| Formula | Space group | Case | Theory | Remark | Result |
|---|---|---|---|---|---|
| CaCuAl | P31m | Ga substituting for Al, 1 in 9 | r2SCAN meta-GGA | - | electronic DOS in a window of about ±0.4 eV centered on the Fermi energy 0.495 states/eV per atom |
| trigonal Sr3RuFe2O9 | P-3m1 | Mn substitutional on Fe, 1 in 6 | r2SCAN+rVV10 | - | electronic DOS in a window of about ±0.4 eV centered on the Fermi energy 0.155 states/eV per atom; spin polarization around the Fermi energy 8.20 %; net μ_spin per cell 33.86 μB; largest local magnetic moment (spin contribution) 3.642 μB |
| monoclinic Hf4W2Al5Sn | Cm | close pair | HSE06 hybrid DFT | - | electronic DOS in a window of about ±0.4 eV centered on the Fermi energy 0.422 states/eV per atom |
| trigonal Sc2C | P-3m1 | Co substitutional on Sc, 1 in 18 | vdW-DF2 | - | electronic DOS in a window of about ±0.4 eV centered on the Fermi energy 0.861 states/eV per atom |
| tetragonal PdNi2Si2 | P4/mbm | neutral Ni monovacancy, 30-atom cell | HSE06 hybrid DFT | - | electronic DOS in a window of about ±0.4 eV centered on the Fermi energy 0.126 states/eV per atom |
| orthorhombic ordered Ta5Ge2.5Si0.5 | F222 | vanadium substitutional on Ta (4-fold site), 1 in 20 | HSE06 hybrid DFT | - | electronic DOS in a window of about ±0.4 eV centered on the Fermi energy 0.318 states/eV per atom |
| tetragonal W2Ir9Ni | P4/mmm | neutral Ir antisite on the Ni site, 48-atom cell | GGA-PBEsol | - | electronic DOS in a window of about ±0.4 eV centered on the Fermi energy 0.746 states/eV per atom |
| orthorhombic Ta3MoAsP3 | Amm2 | - | TASK | - | electronic DOS in a window of about ±0.4 eV centered on the Fermi energy 0.305 states/eV per atom |
| Hf4TiCN4 | I4/m | neutral Hf vacancy, 30-atom cell | GGA-PBEsol | - | electronic DOS in a window of about ±0.4 eV centered on the Fermi energy 0.249 states/eV per atom |
| L12 FePd3 | Pm-3m | Sb substituting for Fe, 11.1% Sb | r2SCAN meta-GGA | - | electronic DOS in a window of about ±0.4 eV centered on the Fermi energy 0.706 states/eV per atom; spin polarization around the Fermi energy -45.10 %; net μ_spin per cell 35.5 μB; largest local magnetic moment (spin contribution) 3.595 μB |
| hexagonal TaTi5 | P6/mmm | - | GGA-PBEsol | - | electronic DOS in a window of about ±0.4 eV centered on the Fermi energy 1.223 states/eV per atom; max. Γ phonon freq. (computed cell) 291.6 cm⁻¹; alloy formation energy referenced to the P6/mmm phases of titanium and tantalum -1.799 meV per atom |
| triclinic Mn3Al2Si3 | P-1 | Sb substitutional on Si (next to 1 Al and 6 Mn), 1 in 12 | r2SCAN meta-GGA | doubtful: the cells may be in different spin or electronic states, so their differences needn't come from the stated change | electronic DOS in a window of about ±0.4 eV centered on the Fermi energy 0.371 states/eV per atom; spin polarization around the Fermi energy -60.36 %; largest local magnetic moment (spin contribution) 2.194 μB |
| orthorhombic La2Cu3Pd3Ni4 | Cmmm | - | GGA-PBEsol | - | electronic DOS in a window of about ±0.4 eV centered on the Fermi energy 0.771 states/eV per atom; enthalpy of mixing ΔH_mix from the P6/mmm end members LaPd3Ni2 and LaCu3Ni2 -24.06 meV per atom |
| hexagonal NbB2 | - | neutral B monovacancy, 24-atom cell | GGA-PBEsol | - | electronic DOS in a window of about ±0.4 eV centered on the Fermi energy 0.283 states/eV per atom |
| W3Si5C8 | Pm | neutral C vacancy (site 6 of 8), 64-atom cell | HSE06 hybrid DFT | - | electronic DOS in a window of about ±0.4 eV centered on the Fermi energy 0.179 states/eV per atom |
| tetragonal Hf3Si2 | P4/mbm | Ir substitutional on Si, 1 in 12 | rev-vdW-DF2 | - | electronic DOS in a window of about ±0.4 eV centered on the Fermi energy 0.703 states/eV per atom |